DFT results

crystal  space group  system  theory  remark  surface formation energy [J/m2]
Th2NiRu  P2_1/m  (100) slab, non-spin-polarized  r²SCAN  -  1.02
Ni3Ir2  R-3m  (01-15) surface  r²SCAN  -  2.18
Re3Co  P6_3/mmc  (10-10) slab  r²SCAN  -  2.96
Y4In2O  P2_1/m  (011) slab  r2SCAN+rVV10  -  1.12
TlMgF3  P63/mmc  (10-11) surface  r²SCAN  -  0.56
KAgBiCl5  C2/c  (110) slab  r²SCAN  -  0.11
In2SeS2  I41md  (211) surface  r²SCAN  may be polar  0.48
CaPdZn  Pnma  (100) slab  r²SCAN  -  1.04
YbSi3  I4/mmm  (310) slab  r²SCAN  -  1.08
Sr2AuBi  Fm-3m  (111) slab  r2SCAN+rVV10  -  0.63
D0a NbPt3  -  (021) slab  r²SCAN  -  2.13
Zr5Te  C2/m  (100) slab  r²SCAN  -  1.27
Gd3Pt5  P-62m  (20-21) surface  r2SCAN+rVV10  -  1.67
BaCa23Sn4O32  Cmmm  (110) surface  r²SCAN  -  0.71
Cu5Ge  R32  (11-23) surface  GGA-PBEsol  -  1.43
Be8PbSn7As12P4  P1  (-121) slab  r²SCAN  may be polar  0.90
SrAg5  P6/mmm  (11-21) slab  r²SCAN  -  0.82
Hf2ZnAl3  R-3m  (11-20) slab  r²SCAN  -  1.93
Ba2Al7Si  P-4m2  (112) slab  r²SCAN  -  0.73
CuGaTeS  Cc  (110) surface  r²SCAN  -  0.44
AgGe15Te8Se8  P1  (-311) surface  r²SCAN  -  0.23
SmRh3C  Pm-3m  (110) slab  r²SCAN  -  1.88
Ti4SiN2  Cmcm  (131) slab  r²SCAN  -  2.02
Ba24Sr11CrO36  Pm  (101) surface  r²SCAN  -  0.43